At the r2SCAN level, a (11-20)-oriented surface of lithium niobate-type MgGeO3 shows a surface energy of 1.52 J/m2.
At the r2SCAN level, a (001)-oriented surface of monoclinic Ge11 Pd1 Ta18 in C2, no. 5 shows a surface energy of 1.95 J/m2.
According to r2SCAN, a (012)-oriented surface of monoclinic Ge1 In1 Ni2 in P2_1/m, no. 11 (no spin) has a surface energy of 1.01 J/m2.
At the r2SCAN level, a (100)-oriented surface of monoclinic Hf3 Si4 Zr2 in P2_1/c, no. 14 shows a surface energy of 1.82 J/m2.
According to r2SCAN, a (221)-oriented surface of tetragonal Al3 Fe1 in P4_2/mnm, no. 136 (no spin) (remark: may be polar) has a surface energy of 2.01 J/m2.
According to r2SCAN, a (10-14)-oriented surface of rhombohedral Co7 Y1 Zr1 in R-3m, no. 166 has a surface energy of 2.18 J/m2.
At the r2SCAN+rVV10 level, a (012)-oriented surface of orthorhombic Ag2 Ba1 Te2 in Pnma, no. 62 shows a surface energy of 0.58 J/m2.
According to r2SCAN, a (051)-oriented surface of orthorhombic Co1 La6 Pb2 in Amm2, no. 38 has a surface energy of 0.80 J/m2.